Simulation summary

Cu (110) (Fm-3m) deposited on ZnSnF6 (01-12) (R-3)
functional: r2SCAN+rVV10
shortest interatomic distance across the interface: 2.04 Å
interface dipole potential: -1.24 eV

KCl (100) (Fm-3m) deposited on BAs (110) (F-43m)
functional: r2SCAN+rVV10
work of separation: 0.187 J m⁻²
shortest interatomic distance across the interface: 3.48 Å
interface dipole potential: -0.204 eV

monolayer ZrSeS stacked on monolayer W0.75Mo0.25Se2
functional: r2SCAN+rVV10 with HSE06 band edges
remark: this method failed a lab check: barrier for holes
valence band offset ΔE_v (positive if lower in ZrSeS): 0.851 eV

Sc5Ti6B10C6 in P-3m1
functional: r2SCAN+rVV10
shear elastic modulus: 199 GPa
tensile modulus: 460 GPa

Ir (111) (Fm-3m) on InN (0001)A (P63mc)
functional: r2SCAN+rVV10 with HSE06 band edges
remark: this method failed a lab check: a barrier's change between two metals on one substrate
Φ_Bn: -0.282 eV
Φ_Bp: 0.966 eV

P63/mmc MgMoN2(0001) on P-3m1 SrMg2Bi2(0001)
functional: r2SCAN+rVV10 with HSE06 band edges
valence band offset ΔE_v (positive if lower in SrMg2Bi2): 0.224 eV
conduction band offset ΔE_c (positive if lower in SrMg2Bi2): 0.938 eV

NaBr (100) (Fm-3m) deposited on PtGeSe (010) (Pca21)
functional: r2SCAN+rVV10
work of separation: 0.431 J m⁻²
shortest interatomic distance across the interface: 2.86 Å
interface dipole potential: -0.833 eV

ZrO2 (100) (P42/nmc) deposited on MgSe2 (110) (Pa-3)
functional: r2SCAN+rVV10
work of separation: 1.56 J m⁻²
shortest interatomic distance across the interface: 1.96 Å
interface dipole potential: -2.09 eV

BN (0001) (P63/mmc) deposited on CeO2 (111) (Fm-3m)
functional: r2SCAN+rVV10
work of separation: 0.377 J m⁻²
shortest interatomic distance across the interface: 1.55 Å
interface dipole potential: 0.739 eV

CaSi/SiGe (110) contact
functional: r2SCAN
specific interface energy γ_i: 0.552 J m⁻²

BeGeN2 in Pna21
functional: r2SCAN
heat of formation: -0.75 eV atom⁻¹

Pnma LaScO3(100) on Pnma LaFeO3(100)
functional: r2SCAN+rVV10 with HSE06 band edges
valence band offset ΔE_v (positive if lower in LaFeO3): -0.858 eV
conduction band offset ΔE_c (positive if lower in LaFeO3): 1.32 eV

WC (11-20) (P-6m2) deposited on TiAl3 (112) (I4/mmm)
functional: r2SCAN+rVV10
work of separation: 4.42 J m⁻²
shortest interatomic distance across the interface: 2.08 Å
contact potential difference: 0.603 eV

Fm-3m Pd(110) on F-43m BAs(110)
functional: r2SCAN+rVV10
remark: this method failed a lab check: work of separation
work of separation: 2.75 J m⁻²

BiOCl (001) (P4/nmm) deposited on ZnAl2O4 (100) (Fd-3m)
functional: r2SCAN+rVV10
shortest interatomic distance across the interface: 2.35 Å
interface dipole potential: -0.586 eV

W2C (111) (Pbcn) deposited on ZrO2 (111) (P21/c)
functional: r2SCAN+rVV10
remark: this method failed a lab check: work of separation
work of separation: 2.59 J m⁻²

LaIrSiO in P4/nmm
functional: r2SCAN
heat of formation: -2.11 eV atom⁻¹

Zn0.375Cd0.625Se/Zn0.4375Cd0.125Mg0.4375Se on Zn0.625Cd0.375Se(001)
functional: HSE06 with spin–orbit coupling
conduction band offset ΔE_c (positive if lower in Zn0.375Cd0.625Se): 0.618 eV
valence band offset ΔE_v (positive if lower in Zn0.4375Cd0.125Mg0.4375Se): 0.394 eV
computed bandgap of Zn0.375Cd0.625Se: 1.60 eV
computed bandgap of Zn0.4375Cd0.125Mg0.4375Se: 2.61 eV

LaSc26Bi13 in P4mm
functional: r2SCAN+rVV10
average volume per atom: 24.9 Å³ per atom

NbN (10-10) (P-6m2) deposited on Nb2C (100) (Pnma), lattice match 4
functional: r2SCAN+rVV10
work of separation: 3.80 J m⁻²
shortest interatomic distance across the interface: 1.99 Å
contact potential difference: 1.91 eV

KZnF3 (100) (Pm-3m) deposited on Ge (100) (Fd-3m)
functional: r2SCAN+rVV10
work of separation: 0.841 J m⁻²
shortest interatomic distance across the interface: 2.24 Å
interface dipole potential: -0.373 eV

monolayer MoSi2N4 stacked on monolayer WSeS
functional: r2SCAN+rVV10
interlayer adhesion energy: 19.4 meV/Å²
interlayer spacing: 3.33 Å
interface dipole energy: -0.120 eV

CaF2 (111) (Fm-3m)/CaZnF4 (101) (I41/a) junction, lattice match 2
functional: r2SCAN+rVV10 with HSE06 band edges
valence band offset ΔE_v (positive if lower in CaZnF4): 0.00658 eV
conduction band offset ΔE_c (positive if lower in CaZnF4): 1.68 eV

Al2O3 (01-12) (R-3c) deposited on PtS (001) (P42/mmc), lattice match 3
functional: r2SCAN+rVV10
work of separation: 0.532 J m⁻²
shortest interatomic distance across the interface: 2.51 Å
interface dipole potential: 0.466 eV